Crystal	Case	Theory	Remark	Zinc 2p3/2 core-electron binding energy shift (ΔCEBE) from the same level in the substrate [eV]
pristine surface of amorphous InGaZnO4	surface Zn atom (bonded to 3 O, and to F of the adsorbate; 1.6 Å below the adsorbate-free surface's top heavy atom) beside reacted NF3 (split into NO (with O from the slab, on O), F (on In and Zn) and 2 × F (on Ga)), adsorbed at a surface density of 0.86 × 10¹⁴ per cm²	HSE06 ΔSCF on r²SCAN+rVV10 geometries	its lab check passed, but had no case like this; one small patch, and a learned potential made the glass; other products may be lower	0.99